First-principles data

Crystal, Space group, Case, Method, Remark, Electron band mass [mₑ]
tetragonal HfZrO4, #125, keeping the HfTiO4 lattice, DFT (r2SCAN), -, 0.81
tetragonal ZrGeO4, #119, -, MS2, -, 0.57
In3BP4, P-43m, at 1 GPa, DFT (PBEsol), -, 0.27
AlInO3, R3c, -1.6% biaxial strain in the (0001) plane, AM05, -, 0.30
cubic perovskite SrSnO3, -, -, DFT (PBEsol), -, 0.20
rhombohedral Mg2SbI, #160, -, PBE+D3(BJ), -, 0.17
β-Zn2V2O7, -, -, DFT (PBE), doubtful, 1.37
monoclinic B4N3P, #8, shear strain of +1.2% between the [010] and [100] directions, DFT (r2SCAN), -, 0.43